formula  symmetry  case  method  remark  result
Ti5Ru6Sb  Immm  (001) surface, 6.5 Å film  r2SCAN+SOC  -  electronic DOS in a window of about ±0.2 eV centered on the Fermi energy 0.708 states/eV per atom
Sr3Mn2O7  I4/mmm  -  CAM-B3LYP  not the ground state  calculated widest gap in the density of states around E_F 3.829 eV; calculated E_LUMO − E_HOMO 3.829 eV; highest spin moment of any atom 2.784 Bohr magnetons
RaCd2Sb2  P-3m1  (11-20) surface, 12.0 Å film  hybrid DFT (HSE06)  -  average nearest-neighbour interatomic distance 3.004 Å; slab thickness between the outermost nuclei 9.991 Å; shortest nearest-neighbor distance 2.829 Å
LiScF4  I41/a  (001) surface, 10.0 Å film  r2SCAN+rVV10  -  ionization potential 9.69 eV
Ti3AuC  Pm-3m  Mg substituting for Ti, 1 in 21  PET-OMat-S (machine-learned potential)  -  ΔE_sub 1.35 eV
ordered PtGe₀.₅Si₀.₅  No. 11  neutral V_Si, relative to the pure elements, supercell of 32 atoms  DFT (r2SCAN)  -  E_form 1.17 eV
Eu1 H2  No. 62  (0 0 1)-oriented surface, 6.9 Å slab  BEEF-vdW  doubtful: it includes the strain energy of another functional's geometry  surface energy γ 0.75 J/m2
YAg3Pd8Bi4  I4/mmm  -  DFT (PBEsol)  -  atomic volume 18.4 Å³/atom